Simulation summary

| Compound | Symmetry | Case | Functional | Result |
|---|---|---|---|---|
| PbSn$_{9}$ | C2 | under an applied pressure of 2 GPa | DFT (PBEsol) | ρ$_{calc}$ 8.021 g cm⁻³; average nearest-neighbor distance 2.987 angstrom; shortest Sn–neighbor distance in the first coordination shell 2.961 angstrom; first-shell Sn bond distance (max.) 3.191 angstrom; volumetric change -3.396 % |
| Ti$_{4}$VCN$_{4}$ | Immm | biaxially strained by -1% in the (001) plane | r2SCAN meta-GGA | electronic density of states near the Fermi level (within about 0.2 eV) 0.439 states/eV per atom; strain energy E$_{s}$ 3.953 meV atom⁻¹; average in-plane stress (σ$_{xx}$ + σ$_{yy}$)/2 (tensile > 0) -6.536 GPa |
| CdI$_{2}$ (cadmium iodide) | - | isolated sheet | HSE06 hybrid DFT | CBM depth below vacuum 3.64 eV |
| CuZrMoO$_{6}$ | P4$_{2}$nm | - | PBE+U | maximum spin magnetic moment on a single atom 0.676 μB |
| V$_{3}$PdCu$_{3}$Mg | P4mm | biaxially strained by -1.2% in the (001) plane | DFT (PBEsol) | ε$_{⊥}$ (normal to the (001) plane) 1.543 % |
| La$_{2}$O$_{2}$Te (lanthanum oxytelluride) | I4/mmm | - | DFT (PBEsol) | lowest q = 0 optical phonon frequency ν$_{opt}$ (minus sign if imaginary) 76.32 1/cm |
| Pb$_{2}$TiSnO$_{6}$ | I4mm | - | MACE-MPA-0 (machine-learned potential) | volume 13.5 Å3/atom |
| InGa$_{5}$N$_{6}$ | Cm | biaxially strained by -1% in the (001) plane | DFT (PBE) | first-shell N bond distance (max.) 2.149 angstrom; ε$_{⊥}$ (normal to the (001) plane) 0.758 % |
| Mg2InGa3O8 | R-3m | - | DFT (PBEsol) | volume 11.0 Å3/atom |
| ordered In$_{0.75}$Al$_{0.25}$N | C2/m | +2% [010] uniaxial strain | SCAN | calculated E$_{g}$ 0.72 eV |
| GeSiN$_{2}$O | Cc | - | DFT (PBE) | electron effective mass 0.43 mₑ |
| ordered Sn$_{0.5}$Ge$_{0.5}$Se | - | isolated sheet, biaxial in-plane strain ε = +1.5% | rev-vdW-DF2 | strain energy E$_{s}$ 2.592 meV atom⁻¹; average in-plane stress (tensile positive) 1.356 N/m |